LaRhNiP$_2$ [Cmme], $\mathrm{Co_{Ni}}$, 1/6 substitution by HSE06 → average DOS within approximately ±0.4 eV of the Fermi level 0.279 states/eV per atom
BaTa$_4$O$_6$ [P4/mmm], $\mathrm{K_{Ba}}$, 1/4 substitution by r²SCAN → average DOS within approximately ±0.4 eV of the Fermi level 0.182 states/eV per atom
Cs$_2$IrClBr$_5$ [I4mm] by optB86b-vdW → average DOS within approximately ±0.4 eV of the Fermi level 0.696 states/eV per atom, spin polarisation in the vicinity of the Fermi level -31.15 %, largest local magnetic moment (spin contribution) 0.633 μ_B
Sc4RuCo [I422] by BEEF-vdW → average DOS within approximately ±0.4 eV of the Fermi level 1.057 states/eV per atom